Calculated properties

At the r2SCAN+rVV10 on rescaled r2SCAN geometries level, C bound to the Ru vacancy in cubic RuSi (Pm-3m, #221) (remark: not checked against measurements) shows a log10 of the vacancies per host atom needed to trap half of the C (100 °C) of -14.7, a log10 of the vacancies per host atom needed to trap half of the C (400 °C) of -8.6 and a log10 of the vacancies per host atom needed to trap half of the C (800 °C) of -5.8.
According to RPBE on rescaled r2SCAN geometries, C trapped at a vacancy of Al in NiAl (Pm-3m) (remark: not checked against measurements; the lone vacancy reconstructs, with one Ni atom moved from its own site to a site of Al) has a log10 of the vacancies per host atom needed to trap half of the C (100 °C) of -15.4, a log10 of the vacancies per host atom needed to trap half of the C (400 °C) of -8.6 and a log10 of the vacancies per host atom needed to trap half of the C (800 °C) of -5.4.